Computed values

Boltzmann equation in r2SCAN predicts that CeSiBO5 in P3_1 (remark: without scattering by spins) has a κL,max/κL,min at 300 K (r2SCAN, BTE) of 1.73, a lattice thermal conductivity along the least conductive direction at 300 K (r2SCAN) of 3.54 W/mK and an average lattice thermal conductivity at 300 K from the Boltzmann transport equation with r2SCAN of 4.40 W/mK.
r2SCAN+U with independent particles and r2SCAN+U's gap predicts that Cu2As2O7 in C2/m has a spread of the absorption onset energy E_onset between polarisations of 0.06 eV, an ion-clamped dielectric constant within the independent-particle approximation (IPA) of 3.88, an α at λ = 589 nm of 0.00 per μm and a maximum theoretical power conversion efficiency (PCE) of a solar absorber layer 30 nm thick of 4.5 %.
hybrid DFT (HSE06) gives double perovskite Ba2ErSbO6 (remark: 4f levels left out) a calculated band-gap energy of 5.67 eV.
r2SCAN+rVV10 predicts that the ZrCoP (013) surface in Pnma (nonmagnetic calculation) has a surface energy per unit area of 2.42 J/m^2.